Computed values

r²SCAN predicts that a Sb dopant on an Ir site (SbIr) in hexagonal CaIrO3 (P6322) (1 in 6) has a unit cell dimension a of 5.451 Å, a lattice parameter c of 5.322 Å, an average distance from the dopant site to its 6 nearest neighbors of 2.002 Å and a volume change per atom of 1.438 %.
PBEsol gives Cu substituting for Sn in SnGe6Se3Te4 (Cm) (1 in 4) a unit cell dimension a of 7.295 Å, a cell parameter along the b axis of 4.053 Å, a lattice parameter c of 23.61 Å, an average distance from the dopant site to its 6 nearest neighbors of 2.926 Å and a volume change per atom of -0.898 %.
r²SCAN predicts that Ti substituting for In (next to 3 As and 1 P) in In4Ga3P3As4 (Cm) (1 in 12) has a unit cell dimension a of 7.120 Å, a cell parameter along the b axis of 4.114 Å, a lattice parameter c of 23.76 Å and a volume change per atom of -0.490 %.
r²SCAN gives monoclinic LaScAl4 (C2/m) a unit cell dimension a of 9.609 Å, a cell parameter along the b axis of 5.546 Å and a lattice parameter c of 9.724 Å.
PBEsol gives a Hg dopant on an Al site (HgAl) in orthorhombic ScAlN2 (Pmc21) (1 in 8) a unit cell dimension a of 3.480 Å, a cell parameter along the b axis of 6.161 Å, a lattice parameter c of 4.429 Å, an average distance from the dopant site to its 4 nearest neighbors of 2.280 Å and a volume change per atom of 2.183 %.
r²SCAN predicts that a Si dopant on a Ge site (SiGe) in cubic Sc4Ge3 (I-43d) (1 in 12) has a unit cell dimension a of 8.251 Å, an average distance from the dopant site to its 8 nearest neighbors of 2.851 Å and a volume change per atom of -0.188 %.
r²SCAN gives trigonal Y3NiIn2Ga3 (P31m) a unit cell dimension a of 7.139 Å and a lattice parameter c of 4.315 Å.
r²SCAN gives BaMgAg2In2 (C2/m) a unit cell dimension a of 8.262 Å, a cell parameter along the b axis of 4.770 Å and a lattice parameter c of 8.112 Å.